Relaxed structures from a DFT study of N on O's site near the interface of SiO2 on Si3N4

They can include metastable forms and reference structures, such as a clean host or a free molecule. Learned potentials proposed many of the starting structures, and made any amorphous part.

A periodic cell (H11N82O74Si97, charge -1), relaxed in r2SCAN:
264
Lattice="11.3 0 0 0 11.3 0 0.0291 0.0511 25.4063" pbc="T T T"
O 8.543 8.952 0.122
N 1.895 6.451 0.191
O 6.39 10.199 0.152
O 9.048 5.971 0.33
Si 6.995 8.695 0.298
Si 3.27 9.789 0.301
O 10.663 10.641 0.259
N 10.813 7.89 0.41
Si 9.695 2.254 0.6
O 11.165 2.912 0.784
N 1.748 9.274 0.839
Si 1.251 2.009 0.899
O 5.113 6.037 0.863
N 4.294 8.492 0.879
Si 6.199 4.862 1.067
N 3.834 11.206 1.082
N 8.401 3.123 1.248
Si 3.572 3.911 1.152
Si 5.57 10.973 1.274
Si 10.086 6.645 1.378
O 2.64 2.611 1.453
N 6.327 1.108 1.568
N 5.157 3.576 1.678
N 9.334 0.875 1.765
Si 1.615 6.119 1.803
Si 10.723 11.163 1.827
N 11.274 5.514 1.944
N 6.718 8.049 1.89
Si 7.85 1.627 2.028
N 0.778 0.929 2.145
N 2.806 4.979 2.245
N 7.207 5.315 2.411
Si 5.127 8.52 2.424
Si 1.377 9.189 2.525
Si 5.58 2.227 2.674
Si 8.129 3.919 2.754
N 11.062 9.806 2.811
N 5.29 10.163 2.829
N 9.231 7.116 2.902
H 10.336 9.103 2.912
Si 3.81 11.078 2.866
Si 7.472 6.952 2.956
N 1.545 7.536 3.006
N 7.151 2.587 3.369
Si 11.068 4.628 3.398
H 3.632 7.061 3.461
N 2.447 10.196 3.481
N 4.347 1.339 3.59
N 0.977 3.44 3.671
N 9.577 3.854 3.702
N 4.466 7.57 3.711
Si 0.787 1.713 3.761
Si 2.489 4.266 3.759
H 9.79 1.819 4.011
N 10.544 1.281 4.408
Si 9.726 6.703 4.534
N 11.234 5.985 4.616
N 6.883 7.359 4.602
N 2.501 5.681 4.67
Si 1.408 6.916 4.651
N 2.01 1.142 4.876
N 3.491 3.538 4.962
Si 3.571 1.878 5.078
N 8.513 5.531 5.128
Si 1.936 10.713 5.062
H 7.444 2.463 5.175
Si 5.291 7.212 5.164
Si 9.096 3.984 5.414
Si 10.33 0.305 5.745
N 0.37 10.399 5.652
N 8.097 2.693 5.937
Si 3.339 4.988 5.927
Si 7.843 6.812 5.935
N 9.322 7.753 5.861
N 4.899 5.668 6.028
N 1.897 7.679 6.179
N 3.093 10.131 6.23
H 10.978 4.869 6.317
N 8.958 10.673 6.259
H 5.566 10.672 6.422
N 10.263 4.207 6.604
N 5.1 8.268 6.573
N 4.193 1.531 6.679
Si 3.383 8.508 6.787
Si 9.328 9.071 6.884
Si 4.29 11.125 6.964
N 10.77 0.84 7.291
N 2.291 5.149 7.342
Si 5.818 5.259 7.436
N 7.042 6.532 7.412
Si 0.392 10.623 7.356
Si 7.493 2.47 7.527
N 6.089 3.527 7.649
Si 1.841 6.779 7.711
N 7.724 9.147 7.739
Si 8.009 10.881 7.734
N 6.82 0.85 7.917
Si 6.356 8.117 7.862
N 10.789 9.282 7.949
Si 4.698 2.535 8.087
N 1.646 0.181 8.165
Si 10.288 3.757 8.213
N 0.621 3.126 8.289
N 3.178 7.667 8.322
Si 0.545 1.466 8.418
N 8.948 2.691 8.494
Si 1.986 4.049 8.616
N 4.224 10.826 8.698
N 3.295 3.079 8.892
N 4.919 5.524 8.857
N 0.595 6.941 8.926
Si 5.677 0.344 9.238
N 8.89 11.142 9.192
Si 0.245 8.589 9.307
N 10.237 4.836 9.547
Si 4.302 6.993 9.453
N 5.626 8.122 9.478
Si 2.605 10.94 9.454
Si 9.398 1.448 9.598
H 5.292 4.962 9.615
N 5.115 1.836 9.716
N 1.698 9.522 9.898
N 11.082 1.258 9.982
H 9.364 4.854 10.053
N 1.724 4.822 10.151
Si 0.253 5.722 10.177
N 6.462 10.611 10.311
Si 3.579 2.271 10.424
N 2.419 0.97 10.687
Si 8.05 11.139 10.677
N 10.886 8.652 10.904
Si 5.853 9.103 10.868
N 8.41 1.547 10.98
H 8.777 7.013 11.018
N 3.873 6.465 11.063
Si 0.622 0.852 11.396
Si 2.926 4.993 11.357
Si 1.155 9.189 11.488
N 3.663 3.446 11.732
N 11.149 6.213 11.816
Si 9.944 7.494 11.771
O 7.028 8.691 11.95
N 4.456 9.12 11.958
N 0.904 10.666 12.284
N 8.667 10.726 12.253
Si 3.744 7.589 12.371
N 2.01 7.979 12.428
Si 9.025 1.146 12.503
N 10.718 1.578 12.623
O 2.21 5.377 12.781
Si 1.118 6.567 12.929
Si 7.408 9.891 13.025
O 5.552 4.662 13.124
N 6.041 11.006 13.067
Si 4.445 3.466 13.32
N 9.535 8.042 13.352
Si 4.566 10.184 13.37
H 10.142 8.816 13.614
O 3.186 11.021 13.603
O 7.965 1.62 13.668
O 5.303 2.151 13.655
Si 1.597 10.718 13.835
N 4.567 7.002 13.865
Si 6.452 1.091 13.988
Si 5.881 5.881 14.133
O 7.345 6.637 14.078
Si 11.295 1.891 14.181
O 1.023 3.13 14.224
O 0.749 6.811 14.499
O 0.837 0.572 14.641
O 3.477 3.661 14.644
Si 8.337 7.852 14.58
O 1.272 9.386 14.662
N 7.538 9.381 14.666
N 4.821 9.499 14.96
O 10.119 2.171 15.247
Si 2.09 3.33 15.445
Si 4.408 7.897 15.35
O 6.391 0.472 15.502
Si 1.372 7.985 15.452
O 5.948 5.125 15.592
Si 6.275 10.131 15.667
O 2.9 7.688 15.855
O 9.012 7.709 16.037
O 2.132 1.927 16.299
O 1.485 4.513 16.421
O 5.41 7.352 16.532
Si 10.076 2.071 16.865
O 10.316 5.705 16.902
O 0.635 8.148 16.871
Si 6.114 5.933 16.998
Si 1.397 0.837 17.324
O 11.072 0.857 17.267
O 8.523 2.043 17.274
Si 9.157 6.749 17.332
O 6.194 9.883 17.272
O 1.738 10.523 17.308
Si 0.192 4.721 17.43
O 7.662 6.102 17.472
O 10.767 3.308 17.601
Si 1.053 9.224 18.036
O 5.349 5.185 18.197
O 4.384 2.729 18.37
O 4.26 0.047 18.565
O 6.72 0.729 18.606
Si 5.768 10.756 18.585
O 2.019 1.367 18.714
Si 7.736 1.944 18.69
O 9.564 7.481 18.735
O 10.947 9.69 18.687
O 0.604 5.219 18.887
Si 3.6 1.458 19.047
O 6.876 3.26 19.105
Si 5.33 3.84 19.125
O 1.983 8.457 19.137
Si 9.893 8.846 19.581
O 8.89 1.533 19.735
O 8.483 9.588 19.814
O 5.96 9.916 19.962
O 3.775 6.758 20.31
Si 0.783 5.029 20.49
Si 2.403 7.609 20.479
O 3.666 1.764 20.615
O 1.915 3.881 20.638
N 4.665 4.204 20.687
O 1.244 6.54 20.926
Si 7.294 9.873 20.894
O 10.601 8.796 21.054
Si 8.905 1.025 21.273
Si 3.29 3.235 21.266
O 10.702 4.562 21.265
Si 4.433 5.757 21.439
O 7.603 0.053 21.545
O 10.175 0.083 21.568
O 2.777 8.667 21.655
O 5.757 6.479 22.048
O 7.191 8.704 22.007
O 8.997 2.438 22.064
Si 10.805 10.014 22.146
O 1.054 10.408 22.432
Si 10.138 3.551 22.451
O 3.32 5.278 22.526
O 2.883 2.683 22.735
O 0.111 2.649 22.859
Si 6.801 7.386 22.904
Si 2.163 9.352 22.97
O 8.116 6.468 23.216
O 10.071 9.489 23.486
Si 1.532 2.943 23.58
O 9.439 4.346 23.697
O 1.264 8.246 23.741
O 1.432 4.535 23.939
O 3.793 6.898 24.087
O 3.243 9.923 24.054
Si 2.785 5.525 24.181
Si 8.402 5.382 24.405
N 6.265 7.826 24.472
H 9.527 1.808 24.647
O 1.602 1.792 24.749
O 3.651 4.39 25.023
O 6.985 4.797 25.002
Si 10.067 9.308 25.092
Si 4.817 7.295 25.233
Si 1.173 7.968 25.327

A periodic cell (H11N82O74Si97, charge +1), relaxed in r2SCAN:
264
Lattice="11.3 0 0 0 11.3 0 0.0291 0.0511 25.4063" pbc="T T T"
O 6.308 10.14 0.126
Si 6.88 8.623 0.235
O 9.003 5.925 0.342
N 1.809 6.484 0.336
Si 3.233 9.735 0.311
O 10.528 10.59 0.291
N 10.73 7.869 0.419
Si 9.644 2.249 0.65
O 5.013 5.918 0.762
N 4.203 8.362 0.801
O 11.112 2.927 0.852
N 1.691 9.275 0.871
Si 1.19 2.013 0.999
Si 6.145 4.796 1.065
N 3.792 11.152 1.086
N 8.328 3.105 1.272
Si 3.493 3.837 1.314
Si 5.526 10.915 1.277
Si 10.018 6.619 1.402
N 6.285 1.043 1.602
O 2.575 2.542 1.65
N 5.104 3.514 1.705
N 9.28 0.868 1.789
N 6.639 7.96 1.817
Si 10.642 11.131 1.856
N 11.214 5.502 1.984
Si 1.536 6.133 1.958
Si 7.796 1.6 2.056
N 0.701 0.887 2.172
N 2.733 4.968 2.329
N 7.127 5.283 2.413
Si 5.044 8.414 2.37
Si 1.317 9.193 2.571
Si 5.536 2.16 2.713
Si 8.056 3.895 2.788
N 10.996 9.779 2.834
N 5.222 10.054 2.793
Si 7.404 6.922 2.948
N 9.161 7.106 2.894
Si 3.773 11.021 2.884
H 10.278 9.071 2.954
N 1.483 7.541 3.071
N 7.096 2.55 3.395
Si 10.993 4.611 3.444
H 3.627 6.89 3.464
N 2.4 10.178 3.506
N 4.324 1.268 3.628
N 0.894 3.42 3.722
N 9.506 3.839 3.728
N 4.413 7.483 3.683
Si 0.727 1.687 3.801
Si 2.397 4.24 3.844
H 9.743 1.851 4.071
N 10.482 1.258 4.418
Si 9.665 6.71 4.534
N 11.171 5.987 4.633
N 6.832 7.369 4.58
N 2.425 5.663 4.733
Si 1.35 6.914 4.725
N 1.969 1.132 4.89
N 3.444 3.518 4.99
Si 3.534 1.855 5.104
N 8.446 5.54 5.111
Si 1.902 10.706 5.093
H 7.417 2.445 5.202
Si 5.247 7.2 5.159
Si 9.038 4.003 5.449
N 0.335 10.39 5.663
Si 10.29 0.294 5.761
Si 7.791 6.828 5.924
N 9.273 7.763 5.851
N 8.069 2.692 5.957
Si 3.313 4.978 5.964
N 4.872 5.657 6.028
N 1.856 7.688 6.22
N 3.076 10.131 6.24
N 8.924 10.668 6.268
H 10.873 4.966 6.36
H 5.556 10.666 6.419
N 10.188 4.275 6.645
N 5.067 8.263 6.563
N 4.174 1.524 6.691
Si 3.357 8.511 6.806
Si 9.296 9.07 6.894
Si 4.285 11.119 6.971
N 10.744 0.843 7.295
N 2.285 5.157 7.38
Si 5.795 5.26 7.442
N 7.01 6.54 7.405
Si 0.362 10.625 7.37
Si 7.471 2.475 7.549
N 6.066 3.531 7.657
Si 1.829 6.781 7.749
N 7.698 9.15 7.749
Si 7.986 10.884 7.744
N 6.8 0.855 7.926
Si 6.332 8.123 7.86
N 10.762 9.277 7.955
Si 4.679 2.536 8.096
N 1.633 0.191 8.153
Si 10.258 3.781 8.241
N 0.595 3.146 8.279
N 3.167 7.676 8.341
Si 0.532 1.481 8.401
N 8.93 2.702 8.506
Si 1.965 4.051 8.64
N 4.218 10.828 8.704
N 3.275 3.08 8.901
N 4.906 5.53 8.867
N 0.582 6.939 8.955
Si 5.667 0.353 9.246
N 8.881 11.152 9.19
Si 0.229 8.593 9.31
Si 2.596 10.952 9.441
Si 4.299 7.003 9.46
N 5.619 8.133 9.48
Si 9.4 1.455 9.591
N 10.222 4.839 9.592
H 5.286 4.969 9.622
N 5.105 1.843 9.724
N 1.685 9.535 9.886
N 11.084 1.26 9.966
H 9.365 4.821 10.125
N 1.712 4.82 10.18
Si 0.243 5.723 10.21
N 6.466 10.628 10.318
Si 3.578 2.285 10.432
N 2.416 0.983 10.684
Si 8.055 11.159 10.678
N 10.883 8.668 10.908
Si 5.862 9.12 10.86
N 8.425 1.563 10.985
N 3.874 6.487 11.071
H 8.775 7.021 11.056
Si 0.646 0.856 11.364
Si 2.926 5.016 11.368
Si 1.154 9.204 11.479
N 3.692 3.478 11.735
Si 9.954 7.515 11.781
N 11.153 6.232 11.852
N 4.463 9.163 11.948
O 7.028 8.716 11.963
N 8.696 10.741 12.247
N 0.924 10.675 12.281
Si 3.746 7.634 12.351
N 2.018 8.005 12.425
Si 9.066 1.161 12.493
N 10.766 1.593 12.586
O 2.227 5.407 12.8
Si 1.134 6.597 12.945
Si 7.424 9.931 13.013
O 5.624 4.725 13.094
N 6.075 11.06 13.06
Si 4.512 3.527 13.29
Si 4.59 10.253 13.333
N 9.579 8.114 13.353
H 10.143 8.939 13.545
O 3.236 11.126 13.546
O 5.376 2.226 13.645
O 8.031 1.635 13.686
N 4.611 7.063 13.848
Si 1.667 10.753 13.803
Si 6.501 1.143 13.976
Si 0.101 1.9 14.108
O 1.198 3.079 14.141
Si 5.934 5.962 14.073
O 7.402 6.709 14.095
O 0.807 6.861 14.53
O 0.889 0.579 14.635
O 3.584 3.774 14.647
Si 8.392 7.942 14.572
O 1.458 9.429 14.677
N 7.553 9.442 14.667
N 4.823 9.582 14.943
O 10.257 2.241 15.182
Si 4.443 7.977 15.31
Si 2.212 3.304 15.393
O 6.396 0.543 15.503
Si 1.46 8.029 15.461
O 6.027 5.222 15.574
Si 6.287 10.204 15.647
O 2.978 7.676 15.898
O 9.081 7.809 16.031
O 2.441 1.89 16.212
O 1.438 4.334 16.438
O 5.517 7.503 16.491
Si 10.233 1.991 16.766
O 10.416 5.787 16.851
Si 6.298 6.147 16.86
O 0.714 8.263 16.87
O 8.783 1.399 17.112
O 0.097 1.002 17.242
Si 1.693 0.907 17.306
Si 9.294 6.848 17.302
O 6.213 9.953 17.265
Si 0.135 4.651 17.398
O 1.952 10.587 17.396
O 7.769 6.214 17.481
O 10.475 3.364 17.558
O 5.416 5.25 18.029
Si 1.144 9.316 18.041
O 4.706 2.7 18.204
O 7.349 3.163 18.438
Si 8.038 1.666 18.499
Si 5.869 3.699 18.614
Si 5.851 10.727 18.639
O 4.38 0.103 18.739
O 2.268 1.554 18.69
O 9.704 7.55 18.709
O 11.037 9.807 18.682
O 6.818 0.696 18.751
O 0.572 5.102 18.87
Si 3.828 1.585 19.061
O 2.01 8.508 19.165
N 5.836 5.066 19.61
Si 9.997 8.919 19.555
O 9.088 1.475 19.687
O 8.571 9.628 19.795
O 6.048 9.827 19.975
O 3.779 6.74 20.088
Si 2.426 7.594 20.443
Si 0.757 5.02 20.47
O 4.003 2.164 20.554
O 1.933 3.917 20.667
Si 4.853 5.84 20.872
O 1.293 6.507 20.882
Si 7.394 9.881 20.895
O 10.678 8.814 21.03
Si 8.994 1.021 21.247
O 10.698 4.573 21.271
Si 3.236 3.32 21.402
O 7.671 0.082 21.5
O 10.254 0.098 21.627
O 4.258 4.561 21.667
O 2.85 8.532 21.694
O 5.824 6.658 21.837
O 9.003 2.458 21.993
O 7.339 8.761 22.056
Si 10.863 9.999 22.157
O 1.128 10.334 22.42
Si 10.105 3.574 22.45
O 2.79 2.59 22.746
O 0.07 2.696 22.928
Si 6.836 7.427 22.858
Si 2.193 9.252 22.981
O 8.075 6.444 23.225
O 10.127 9.452 23.478
Si 1.492 2.979 23.621
O 9.392 4.342 23.689
O 1.494 4.664 23.673
O 1.289 8.166 23.783
O 3.696 6.547 23.97
O 3.25 9.844 24.062
Si 8.349 5.356 24.42
N 6.124 7.782 24.37
Si 2.55 5.529 24.569
H 9.518 1.821 24.683
O 1.593 1.914 24.84
O 6.938 4.752 24.994
Si 4.717 7.168 25.117
Si 9.969 9.268 25.076
O 3.346 4.249 25.169
O 8.45 8.883 25.333
Si 1.084 8.003 25.379

A periodic cell (H11N82O74Si97, charge +1, net moment 2 μB), relaxed in r2SCAN:
264
Lattice="11.3 0 0 0 11.3 0 0.0291 0.0511 25.4063" pbc="T T T"
O 6.308 10.143 0.148
N 1.8 6.471 0.333
Si 6.882 8.627 0.253
Si 3.211 9.73 0.306
O 10.52 10.588 0.3
O 8.984 5.904 0.37
N 10.72 7.864 0.426
Si 9.641 2.238 0.654
O 4.992 5.938 0.807
N 4.189 8.368 0.825
O 11.082 2.944 0.923
N 1.672 9.266 0.873
Si 1.157 2.017 1.04
Si 6.111 4.802 1.073
N 3.77 11.145 1.094
N 8.303 3.076 1.246
Si 3.477 3.827 1.319
Si 5.5 10.908 1.28
Si 10.016 6.611 1.393
N 6.253 1.04 1.602
O 2.551 2.541 1.677
N 5.085 3.515 1.729
N 9.268 0.858 1.826
N 6.641 7.971 1.851
Si 10.631 11.114 1.858
Si 7.769 1.579 2.038
N 11.214 5.513 1.99
Si 1.541 6.137 1.952
N 0.668 0.889 2.212
N 2.724 4.965 2.335
N 7.116 5.268 2.423
Si 5.034 8.415 2.379
Si 1.308 9.19 2.568
Si 5.517 2.155 2.719
Si 8.04 3.87 2.745
N 10.981 9.769 2.849
N 5.206 10.055 2.809
Si 7.407 6.905 2.935
N 9.158 7.073 2.926
H 10.268 9.051 2.924
Si 3.756 11.018 2.887
N 1.489 7.542 3.07
N 7.091 2.537 3.388
Si 10.989 4.627 3.435
H 3.687 6.837 3.469
N 2.381 10.182 3.51
N 4.307 1.265 3.635
N 0.877 3.436 3.746
N 9.479 3.878 3.701
N 4.44 7.468 3.702
Si 0.704 1.702 3.823
Si 2.392 4.245 3.847
H 9.685 1.542 3.861
N 10.458 1.317 4.467
N 11.187 5.994 4.648
Si 9.699 6.741 4.557
N 6.874 7.236 4.612
N 2.442 5.671 4.732
Si 1.373 6.925 4.717
N 1.947 1.142 4.906
N 3.432 3.517 4.996
Si 3.52 1.855 5.107
Si 1.891 10.71 5.094
H 7.397 2.39 5.195
Si 5.258 7.157 5.178
N 8.549 5.517 5.285
Si 9.047 3.89 5.397
N 0.328 10.391 5.673
Si 10.284 0.297 5.772
N 9.28 7.784 5.871
N 8.043 2.651 5.951
Si 3.31 4.974 5.968
N 4.875 5.641 6.047
Si 7.823 6.837 6.001
N 1.863 7.705 6.205
N 3.081 10.141 6.231
H 10.924 4.89 6.277
N 8.916 10.679 6.275
H 5.556 10.665 6.426
N 5.089 8.258 6.546
N 10.211 4.235 6.598
N 4.175 1.529 6.685
Si 3.368 8.521 6.786
Si 9.307 9.096 6.919
Si 4.285 11.128 6.973
N 10.744 0.86 7.292
N 2.27 5.17 7.369
N 7.009 6.544 7.447
Si 0.369 10.642 7.376
Si 5.792 5.256 7.468
Si 7.45 2.471 7.555
N 6.059 3.532 7.657
Si 1.831 6.802 7.737
N 7.704 9.157 7.76
Si 7.98 10.898 7.76
N 6.79 0.862 7.925
Si 6.332 8.137 7.882
N 10.764 9.299 7.96
Si 4.658 2.542 8.093
N 1.633 0.218 8.151
N 0.556 3.181 8.244
Si 10.226 3.808 8.255
N 3.18 7.687 8.314
Si 0.524 1.498 8.401
N 8.915 2.724 8.498
Si 1.95 4.075 8.634
N 4.214 10.839 8.7
N 3.24 3.076 8.879
N 4.894 5.531 8.875
N 0.588 6.961 8.937
N 8.883 11.182 9.194
Si 5.655 0.368 9.251
Si 0.242 8.615 9.311
Si 2.594 10.969 9.445
Si 4.292 7.014 9.458
N 5.612 8.146 9.48
Si 9.397 1.482 9.606
N 10.192 4.902 9.557
H 5.257 4.975 9.643
N 5.085 1.86 9.712
N 1.695 9.548 9.872
N 11.091 1.307 9.966
H 9.335 4.901 10.094
N 1.683 4.821 10.168
Si 0.235 5.758 10.203
N 6.47 10.646 10.299
Si 3.558 2.299 10.431
N 2.408 0.995 10.676
Si 8.051 11.184 10.69
N 10.894 8.694 10.892
Si 5.859 9.143 10.864
N 8.43 1.591 10.994
N 3.838 6.498 11.042
H 8.78 7.067 11.035
Si 0.643 0.873 11.384
Si 2.907 5.022 11.364
Si 1.166 9.218 11.476
N 3.664 3.484 11.715
N 11.146 6.258 11.832
Si 9.954 7.555 11.771
O 7.038 8.747 11.94
N 4.454 9.184 11.918
N 8.699 10.764 12.242
Si 3.751 7.645 12.331
N 0.938 10.685 12.278
N 2.019 8.012 12.404
Si 9.073 1.179 12.511
N 10.776 1.609 12.595
O 2.202 5.411 12.784
O 5.609 4.75 12.934
Si 1.128 6.615 12.942
Si 7.43 9.945 13.019
N 6.08 11.072 13.04
Si 4.53 3.549 13.265
N 9.605 8.173 13.325
Si 4.599 10.256 13.329
H 10.188 8.979 13.536
O 3.25 11.139 13.529
O 5.404 2.249 13.599
O 8.035 1.639 13.695
N 4.644 7.058 13.759
Si 1.688 10.753 13.81
Si 6.005 5.97 13.926
O 7.453 6.761 13.906
Si 6.498 1.149 13.978
Si 0.117 1.901 14.134
O 1.223 3.068 14.162
O 0.809 6.88 14.518
Si 8.412 7.95 14.536
O 0.891 0.565 14.631
O 3.606 3.768 14.621
O 1.504 9.422 14.673
N 7.562 9.448 14.663
N 4.835 9.551 14.907
O 10.267 2.225 15.198
O 6.184 5.168 15.336
Si 4.501 7.922 15.256
Si 2.253 3.286 15.414
O 6.375 0.53 15.488
Si 1.509 8.019 15.463
Si 6.275 10.188 15.651
O 3.029 7.623 15.834
O 9.133 7.778 15.967
O 2.455 1.862 16.22
O 5.617 7.404 16.341
O 1.497 4.329 16.452
Si 6.333 5.982 16.726
Si 10.246 1.981 16.793
O 10.495 5.783 16.825
O 0.791 8.243 16.881
O 8.783 1.439 17.131
O 0.112 0.974 17.243
Si 9.311 6.799 17.241
Si 1.713 0.894 17.349
O 7.825 6.126 17.338
O 6.15 9.936 17.256
Si 0.186 4.645 17.406
O 1.98 10.57 17.451
O 10.536 3.355 17.563
O 5.485 5.136 17.777
Si 1.206 9.269 18.085
O 4.7 2.735 18.303
O 7.29 3.192 18.429
Si 7.987 1.734 18.497
Si 5.832 10.737 18.638
O 6.844 0.661 18.72
O 2.272 1.565 18.719
Si 5.824 3.842 18.683
O 9.687 7.519 18.659
O 11.085 9.737 18.718
O 4.376 0.127 18.781
O 0.588 5.092 18.892
Si 3.839 1.624 19.11
O 2.076 8.421 19.184
Si 9.99 8.862 19.537
O 9.051 1.506 19.688
O 8.569 9.582 19.783
O 6.037 9.807 19.956
N 5.84 4.636 20.18
O 3.808 6.586 20.205
Si 0.739 4.985 20.494
Si 2.482 7.494 20.469
O 3.955 2.135 20.64
O 1.863 3.842 20.724
O 1.293 6.462 20.924
Si 7.381 9.848 20.868
O 10.636 8.763 21.039
Si 4.835 5.663 21.079
Si 8.964 1.004 21.223
O 10.661 4.552 21.292
Si 3.159 3.255 21.488
O 7.662 11.342 21.488
O 10.235 0.078 21.602
O 2.863 8.481 21.711
O 8.957 2.419 22.021
O 4.046 4.536 21.963
O 5.724 6.639 21.998
O 7.306 8.737 22.048
Si 10.838 9.976 22.125
Si 10.042 3.553 22.449
O 1.11 10.295 22.396
O 2.675 2.459 22.789
Si 6.807 7.426 22.88
O 11.283 2.675 22.99
Si 2.18 9.223 22.959
O 8.071 6.473 23.267
O 10.115 9.457 23.479
Si 1.415 2.929 23.651
O 9.335 4.32 23.706
O 1.46 4.613 23.731
O 1.269 8.152 23.783
O 3.682 6.55 24.003
O 3.223 9.823 24.065
Si 8.321 5.357 24.426
N 6.124 7.786 24.416
Si 2.545 5.501 24.563
H 9.555 1.773 24.701
O 1.515 1.878 24.891
O 6.908 4.763 25.018
Si 4.705 7.173 25.133
Si 9.964 9.267 25.066
O 3.364 4.24 25.18
Si 1.076 7.988 25.371
O 8.454 8.893 25.382
